r²SCAN gives the (100) surface of TiTa5C4 (space group C2/m) (ending in Ta2C over TiTaC2) an isotropic surface stress f (tensile positive) of 2.7 N/m.
r²SCAN predicts that a (010) slab of Ca₂(Se₂O₅)(SeO₃) (space group P1̄, No. 2) (top layer O, then O, Se and Se) has an isotropic surface stress f (tensile positive) of -0.1 N/m.
r²SCAN predicts that a (001) slab of YSi₃ (space group I4/mmm, No. 139) (top layer half a layer of Y, then Y) has an isotropic surface stress f (tensile positive) of 1.4 N/m.
r²SCAN predicts that a (101̄1) slab of trigonal lutetium trihydride (top layer 2 H, then H, Lu, LuH₃, Lu, 2 H, H, H, 2 H, Lu and LuH₂) has an isotropic surface stress f (tensile positive) of 0.8 N/m.
r2SCAN+rVV10 predicts that the (001) surface of ZrSnBi (space group P4/nmm) (ending in Bi over Zr) has an isotropic surface stress f (tensile positive) of 0.2 N/m.
r²SCAN gives a (100) slab of Sr₁₃Al₆Si₈O (space group C2/m, No. 12) (top layer 2 Sr, then Sr) an isotropic surface stress f (tensile positive) of 1.0 N/m.
r2SCAN+rVV10 gives a (311) slab of V₂O₅ (vanadium(V) oxide) (space group C2/m, No. 12) (top layer half a layer of O, then V, half a layer of O and O) an isotropic surface stress f (tensile positive) of 0.2 N/m.
r²SCAN gives a (301) slab of TiPt₈ (space group I4/mmm, No. 139) (top layer TiPt₈, then TiPt₈) an isotropic surface stress f (tensile positive) of 4.3 N/m.
r²SCAN predicts that a (001) slab of TaSb₂ (tantalum diantimonide) (space group C2/m, No. 12) (top layer Sb, then Ta) has an isotropic surface stress f (tensile positive) of 3.0 N/m.
r²SCAN gives a (100) slab of VSbO₄ (vanadium antimonate) (space group I4₁md, No. 109) (top layer O, then VSbO₂) an isotropic surface stress f (tensile positive) of 1.1 N/m.
r²SCAN predicts that a (011̄2) slab of Mo₆Co₇ mu phase (top layer Mo₂Co₂, then Co) has an isotropic surface stress f (tensile positive) of 2.0 N/m.
r²SCAN gives a (0001) slab of YCuSi (space group P6₃/mmc, No. 194) (top layer half a layer of Y, then CuSi) an isotropic surface stress f (tensile positive) of 0.0 N/m.
r²SCAN gives a (112̄0) slab of 2H-silver indium oxide (space group P6₃/mmc, No. 194) (top layer AgInO₂, then AgInO₂) an isotropic surface stress f (tensile positive) of 0.3 N/m.
r²SCAN gives a (100) slab of CeCuSb₂ (space group P4/nmm, No. 129) (top layer CeCuSb₂, then CeCuSb₂) an isotropic surface stress f (tensile positive) of 0.6 N/m.
r²SCAN predicts that the (100) surface of γ-TiCu (space group P4/nmm) (ending in TiCu over TiCu) has an isotropic surface stress f (tensile positive) of 2.2 N/m.
r²SCAN gives a (001) slab of Rh₅Al₆ (space group Immm, No. 71) (top layer Rh, then RhAl₂) an isotropic surface stress f (tensile positive) of 2.9 N/m.
r2SCAN+U gives a (001) slab of Sr₃Fe₂O₅Cl₂ (space group I4/mmm, No. 139) (top layer Cl, then Sr) an isotropic surface stress f (tensile positive) of 0.7 N/m.
r²SCAN gives a (010) slab of CaW₂O₆ (space group Pmn2₁, No. 31) (top layer 2 O, then Ca) an isotropic surface stress f (tensile positive) of -0.4 N/m.
r²SCAN gives the (100) surface of La3SbO7 (space group Cmcm) (ending in La over 3 O) an isotropic surface stress f (tensile positive) of -0.1 N/m.
r²SCAN gives a (110) slab of Heusler Pd₂MnSn (top layer Pd₂MnSn, then Pd₂MnSn) an isotropic surface stress f (tensile positive) of 2.1 N/m.
r²SCAN gives a (101̄1) slab of Sc₄N₃ (space group R3̄m, No. 166) (top layer Sc, then N, Sc, Sc, N and N) an isotropic surface stress f (tensile positive) of 1.9 N/m.
r2SCAN+rVV10 gives a (100) slab of Ni(O₂)₂F₂ (space group Pca2₁, No. 29) (top layer O, then O and O) an isotropic surface stress f (tensile positive) of 0.0 N/m.
r²SCAN gives a (001) slab of orthorhombic molybdenum digermanide (top layer Ge, then Ge and Mo) an isotropic surface stress f (tensile positive) of 4.3 N/m.
r²SCAN predicts that a (001) slab of AgRu(SO₄)₂ (space group C2/m, No. 12) (top layer half a layer of Ag, then O) has an isotropic surface stress f (tensile positive) of -0.1 N/m.